Ni3SeS in No. 146 ((1,1) superlattice) was studied in PET-OMat-S (machine-learned potential), where its G_Hill equals 46.58 GPa, its polycrystalline Young's modulus (Hill) equals 123.4 GPa, its highest Γ-point phonon frequency of the simulation cell equals 313.7 cm⁻¹, its ν_VRH equals 0.325, its polycrystalline longitudinal sound velocity equals 5.168 km s⁻¹ and its transverse elastic wave velocity in the polycrystal equals 2.634 km s⁻¹.
Within non-SCC DFTB+LJ (tight binding), a sheet of MoS2 (two layers, turned 180°, S over S) is found to have a calculated band-gap energy of 2.09 eV.
A freestanding sheet of indium(II) telluride was studied in PBE+D3 (remark: doubtful: it includes the strain energy of another functional's geometry), where its enthalpy of formation equals -0.28 eV atom⁻¹.
Within LDA, InBN2 in No. 156 is found to have a reciprocal of the direction-averaged inverse hole effective mass of 0.381 m_e.
AgCu3Ni2Al2 in No. 25 was studied in r²SCAN+rVV10, where its density of states N(E) averaged over approximately E_F ± 0.4 eV equals 0.441 states/eV per atom.
Within r²SCAN, TiTaWVC2 in No. 6 ((2,2) superlattice) is found to have a crystal density of 10.81 g/cm^3, a mean NN distance of 2.097 Å, a lattice parameter a of 5.207 Å, a b of 3.027 Å, a cell parameter along the c axis of 9.508 Å and a cell angle beta (conventional cell) of 90.47 deg.
A freestanding sheet of ScSbSeTe2 (bilayer, one layer rotated by 180°, Se directly above Sc) was studied in PBE+D3(BJ) (remark: doubtful), where its E_vac − E_CBM equals 5.37 eV.
Within GGA-PBE, ordered InSb0.75As0.25 in No. 8 is found to have an enthalpy of formation of -0.13 eV atom⁻¹.
Within HSE, Sn4S2SeTe in Pm is found to have a calculated band-gap energy of 0.61 eV.
Within PET-OMat-S (machine-learned potential), TaTiCo4Al2 in P4/mmm (1 + 1 superlattice) is found to have an enthalpy of formation of -0.46 eV atom⁻¹.
wolfram in No. 229 was studied in GGA-PBE, where its density of states N(E) averaged over approximately E_F ± 0.4 eV equals 0.470 states/eV per atom.
Li2Ag4SnGe in No. 129 ((2,2) superlattice) was studied in GGA-PBEsol, where its density of states N(E) averaged over approximately E_F ± 0.4 eV equals 0.239 states/eV per atom.
A freestanding sheet of dithallium oxide was studied in GGA-PBEsol, where its E_vac − E_VBM equals 4.87 eV.
A freestanding sheet of copper monoiodide was studied in HSE03, where its calculated direct band gap equals 3.097 eV.
A freestanding sheet of HfSTe (bilayer, 0° twist, S atop Hf) was studied in LDA, where its calculated band-gap energy equals 0.00 eV.
HgZnSiSe4 in No. 82 was studied in GGA-PBEsol, where its electron band mass equals 0.13 m_e.